| compound | space group | case | functional | remark | ⁹¹Zr hyperfine interaction tensor eigenvalue closest to zero [MHz] | ⁹¹Zr principal hyperfine coupling constant of intermediate magnitude [MHz] | largest-magnitude principal value of the ⁹¹Zr hyperfine tensor [MHz] |
|---|---|---|---|---|---|---|---|
| monoclinic ZrO2 | P21/c | Cl on O's site next to Hf on Zr's site, charge 0, spin 1/2, on the O site with 3 Zr at a mean 2.09 Å, about C1 symmetry, nucleus: Zr with 7 O at 2.03 to 2.32 Å, 4.02 Å from the atom with the most spin | HSE | hardly checked against measurements for such a metal; much of the isotropic part may be the PAW potential's error; the isotropic part is numerically unsure by about 3 MHz; the orbital term is left out, and may be large; the isotropic part lacks core polarization | 3.12 | 3.58 | 5.77 |
| hafnium zirconate (HfZrO4) | Pc | N_O-Ti_Hf associate, polar orthorhombic phase, Hf and Zr in alternate (001) planes, charge 0, spin 1/2, on the O site with 2 Hf and 1 Zr at a mean 2.11 Å, about C1 symmetry, nucleus: Zr with 6 O at 2.02 to 2.27 Å and 1 N at 2.29 Å, 2.29 Å from the atom with the most spin | HSE | hardly checked against measurements for such a metal; this charge is never the stable one; the isotropic part is numerically unsure by about 3 MHz; the isotropic part lacks core polarization | 6.81 | 8.26 | 8.77 |